Calculated properties

- clean (110) surface of molybdenum, surface Mo atom (bonded to 10 Mo, and to F of the adsorbate; level with the adsorbate-free surface's top heavy atom; one of 2 alike) beside intact adsorbed CF3, surface coverage 0.89 nm⁻²: r2SCAN+rVV10 shortest bond length Mo-Mo 2.67 Å, longest bond length Mo-Mo 3.16 Å, bond length Mo-F (to the adsorbate) 2.36 Å